Computed values

* Mn6O11F (Cm): r²SCAN+U magnetization 0.48 T
* orthorhombic PuU2O6 (Immm): r²SCAN+U magnetization 0.77 T
* monoclinic ReCsCl6 (C2/c): r²SCAN+rVV10 magnetization 0.11 T, spin polarization ratio at the Fermi level 100 %
* spinel mercury chromium sulfide: r²SCAN magnetization 0.51 T [measured: saturation moment per atom 0.764 μB (spinel)]
* cubic Au6SrBa12 (Im-3): r²SCAN magnetization 0.009 T, spin polarization ratio at the Fermi level -5 %
* monoclinic NpMg2Na3O6 (C2/m): r²SCAN magnetization 0.16 T
* orthorhombic CoFe (Amm2): r²SCAN magnetization 2.40 T, spin polarization ratio at the Fermi level -51 % [measured: CoFe (phase not stated): saturation magnetisation 2.4 T (298 K)]
* monoclinic MnNiNaTe3 (P2_1/m): r²SCAN magnetization 0.19 T, spin polarization ratio at the Fermi level 40 %
* monoclinic RuNbTi4 (C2/m): r²SCAN magnetization 0.032 T, spin polarization ratio at the Fermi level 3 %
* Li4CrF7 (F-43m): r²SCAN+U magnetization 0.25 T
* monoclinic TcTl2KBr8 (P2/m): r²SCAN+rVV10 magnetization 0.061 T, spin polarization ratio at the Fermi level 77 %
* monoclinic InFeRbF6 (C2): r²SCAN+U magnetization 0.29 T
* cubic NbMnTl6S8 (P-43m): r²SCAN+rVV10 magnetization 0.054 T
* hexagonal SnSr3N (P6_3/mmc): r²SCAN+rVV10 magnetization 0.049 T, spin polarization ratio at the Fermi level -27 %
* rhombohedral PtFeMg2O6 (R3): r²SCAN+U magnetization 0.45 T, spin polarization ratio at the Fermi level 100 %
* tetragonal CoAgTlBr4 (I-4): r²SCAN+U+rVV10 magnetization 0.16 T
* tetragonal PtNiSbO6 (P4_2nm): r²SCAN+U magnetization 0.36 T, spin polarization ratio at the Fermi level -82 %
* orthorhombic Cr4MoV3 (Pmmm): r²SCAN magnetization 0.22 T, spin polarization ratio at the Fermi level -61 %
* triclinic Mo2V13 (P-1): r²SCAN magnetization 0.072 T, spin polarization ratio at the Fermi level 1 %
* K2PbNpCl8 (P2/m): r²SCAN+U magnetization 0.085 T
* triclinic VSn2InCl8 (P-1): r²SCAN+U+rVV10 magnetization 0.073 T
* orthorhombic Cu2IrNi5 (Immm): r²SCAN magnetization 0.50 T, spin polarization ratio at the Fermi level -54 %
* cubic GaNi6Ge (Fm-3m): r²SCAN magnetization 0.17 T, spin polarization ratio at the Fermi level -70 %
* tetragonal Cr5ZnS8 (I-4m2): r²SCAN magnetization 0.74 T